r²SCAN molecular dynamics gives the recoil ejection of Mo from the surface of Mo(110), with half a layer of O in threefold hollows (2×1) (kick along the outward normal to the Mo atom, which has 10 Mo-Mo and 2 Mo-O bonds to the surface and lies 1.12 Å below the highest atom, 1.12 nm² cell at 0 K, one trajectory after a recoil of 11.75 eV) a molybdenum height increase Δh at 104.78 fs of 3.51 Å, a molybdenum height increase Δh at 131.78 fs of 4.01 Å, a molybdenum height increase Δh at 164.77 fs of 4.51 Å and a molybdenum height increase Δh at 203.77 fs of 5.01 Å.